Task: estimate the HSE06 hybrid DFT result for Ca4Mg2As2BiSb (space group Cm) (+1% strain applied along the [001] axis).
Answer: computed minimum direct band gap 1.616 eV

Task: estimate the DFT-LDA result for WInCl6 (space group F-43m).
Answer: cell volume per atom 25.1 Å3/atom

Task: estimate the HSE06 hybrid DFT result for NaIBr2 (space group R-3m).
Answer: cell volume per atom 38.6 Å3/atom

Q: What does MS0 give for Au6SnBi (space group Pmm2) (remark: doubtful: it includes the strain energy of another functional's geometry)?
A: The formation enthalpy is -0.02 eV per atom.

Task: estimate the r2SCAN meta-GGA result for an ultrathin sheet of MoSSe.
Answer: in-plane ⟨Y2D⟩ 120.8 N/m

Task: estimate the DFT (PBEsol) result for AcRuCoO6 (space group P-31m).
Answer: net spin moment 0.11 μ_B/atom

Q: What does HSE12 give for MnBAsO (space group Pmc21) (external pressure of 3 GPa)?
A: The net spin moment is 0.06 μ_B/atom.

Q: What does rev-vdW-DF2 give for AgP2VS6 (space group P2/c)?
A: The net spin moment is 0.18 μ_B/atom.

Q: What does SevenNet-0 (machine-learned potential) give for Sc2Re2BC2 (space group P1) (remark: without LO-TO splitting)?
A: The highest Γ-point phonon frequency is 757 cm⁻¹.

Q: What does PET-OMat-S (machine-learned potential) give for Mn2CoIn (space group F-43m)?
A: The cell volume per atom is 14.5 Å3/atom.

Task: estimate the r2SCAN meta-GGA result for ScInPbCl6 (space group P312).
Answer: orientationally averaged effective hole mass (harmonic average) 1.679 m_0, Voigt–Reuss–Hill shear modulus 4.56 GPa, Young's modulus (Voigt–Reuss–Hill average) 12.59 GPa, elastic stiffness constant C11 33.51 GPa and elastic stiffness constant C12 25.95 GPa

Q: What does SOGGA give for MgHg2Zn2S5 (space group C2221)?
A: The orientationally averaged effective hole mass (harmonic average) is 0.324 m_0.